crystal & symmetry & system & functional & remark & result \\
\hline
MoPt & #123 & - & HSE06 & - & D(E) averaged from about 0.2 eV below to about 0.2 eV above E$_F$ 0.613 states/eV per atom; average v$_F$ 5.470 10⁵ m/s \\
Zr$_5$TaGe$_4$ & #83 & neutral $\mathrm{V_{Zr}}$ (6-fold site), 30-atom cell, from the pure elements & PBEsol & - & E$_{form}$ 3.9 eV \\
Cu$_2$MnGaSe$_4$ & #121 & $\mathrm{Ge_{Ga}}$, 1 in 4 & r2SCAN & doubtful: it includes the strain energy of another functional's geometry & substitution energy E$_{sub}$ 0.9 eV \\
Nb$_3$V$_2$N$_5$ & #187 & $\mathrm{As_{N}}$ (next to 3 Nb and 3 V), 1 in 20 & PBEsol & - & D(E) averaged from about 0.4 eV below to about 0.4 eV above E$_F$ 0.226 states/eV per atom \\
RhNiZn$_2$ & #225 & (110) face, 4.1 Å film & HSE06 & - & D(E) averaged from about 0.2 eV below to about 0.2 eV above E$_F$ 0.264 states/eV per atom \\
Ba$_2$ScPd$_4$Sn$_3$ & #115 & neutral $\mathrm{Pd_{Sn}}$ (5-fold site), 30-atom cell, from the pure elements & optB88-vdW & doubtful: it includes the strain energy of another functional's geometry & E$_{form}$ 0.8 eV \\
Pd$_2$In & #12 & (110) face, 11.1 Å film & HSE06 & - & D(E) averaged from about 0.2 eV below to about 0.2 eV above E$_F$ 0.283 states/eV per atom \\
Ba3InSe4Cl & I4/mcm & neutral In vacancy, 36-atom cell & r2SCAN+D4 & - & total spin magnetic moment of the cell 1 μ_B; largest on-site spin moment 0.393 μ_B \\
Ca$_2$GeS$_4$ & #70 & (001) face, 3.8 Å film & r2SCAN+D3(BJ) & - & VBM depth below vacuum 6.2 eV \\
MgLaNiAl & #36 & (110) face, 11.9 Å film & r2SCAN & - & mean distance to the closest neighbouring atom 2.550 Å; slab thickness between the outermost nuclei 11.14 Å; minimum interatomic distance 2.418 Å \\
Y$_2$PTe & #160 & $\mathrm{S_{P}}$, 14.3% S & r2SCAN+SOC & - & D(E) averaged from about 0.4 eV below to about 0.4 eV above E$_F$ 0.418 states/eV per atom \\
InGa3Al2P6 & C2 & (100) surface, 11.7 Å film & HSE06 & - & electron affinity χ 4.1 eV \\
La$_6$CoZn$_2$ & #189 & $\mathrm{Cu_{Zn}}$, 1 in 6 & r2SCAN+SOC & - & D(E) averaged from about 0.4 eV below to about 0.4 eV above E$_F$ 1.128 states/eV per atom \\
Nb$_2$MoVS$_8$ & #25 & neutral $\mathrm{Mo_{Nb}}$ (site 1 of 2), 24-atom cell & r2SCAN & - & D(E) averaged from about 0.4 eV below to about 0.4 eV above E$_F$ 0.269 states/eV per atom; spin polarization near the Fermi level -22.42 %; total spin magnetic moment of the cell 3.86 μ_B; largest on-site spin moment 1.230 μ_B \\
Rb2CdCl2Br2 & I4/mmm & (001) surface, 8.4 Å film & HSE06 & - & mean distance to the closest neighbouring atom 2.906 Å; slab thickness between the outermost nuclei 5.446 Å; minimum interatomic distance 2.648 Å \\
Ta4SnC2As & P-6m2 & (11-20) surface, 8.1 Å film & HISS & doubtful & D(E) averaged from about 0.2 eV below to about 0.2 eV above E$_F$ 0.331 states/eV per atom \\